amorphous SiOCN containing 11 atomic percent hydrogen (modeled as Si40O40N18C10H14), reaction Si-C + H2S → Si-SH + H-C of one molecule with one Si-C bond, for cleavage of one typical 1.88 Å bond between the Si under attack (bound to 2 O, 1 N, 1 C) and the departing C (bound to 2 H, 2 Si, at 106°, 106° and 129° to that bond)
functional: r2SCAN+rVV10
remark: this method missed its lab check on reaction energies; the glass is a bond-switching model
Δ_rE relative to the infinitely separated molecule and glass, negative if exoergic: 1.23 eV

elementary step SiH3N(CH3)2* → SiH2N(CH3)2* + H* on the Si termination of C54-TiSi2(111) at 8.8 nm⁻² Si precoverage, in-plane cell area 1.36 nm²
functional: r2SCAN+rVV10//rev-vdW-DF2
remark: not checked against measurements
ΔE_r (each adsorbed species calculated separately): -0.31 eV